Computed values

According to r²SCAN, Au2Ca3SrO4Cl2 (Pm) has a heat of formation of -2.35 eV per atom. At the HSE06 level, Pd-site Pt in Al9Pd2Ba (P6/mmm) (1-in-4 replacement) (remark: doubtful: it includes the strain energy of another functional's geometry) shows a substitution energy E_sub of -0.72 eV.